Task: estimate the r²SCAN result for Cd5SSeTe3 in Cm.
Answer: formation energy -0.6 eV per atom

Q: What does GGA-PBEsol give for B2 IrAl?
A: The volume is 13 Å^3/atom.

Q: What does LDA give for TaNb2Co8Al in R3m (no spin)?
A: The electronic density of states near the Fermi level (within about 0.4 eV) is 1.327 states/eV per atom and the total energy with respect to the ferromagnetically initialised solution is 0.00 meV per Co atom.

Q: What does LDA give for monoclinic C6H3Cl3 in C2/c (at 4 GPa)?
A: The calculated lowest direct bandgap is 3.018 eV.